compound  symmetry  system  theory  surface energy [J/m²]
Hf8Sn  I4/mmm  (100) slab, film 4.7 angstroms in thickness  PET-OMAD-S (machine-learned potential)  2.00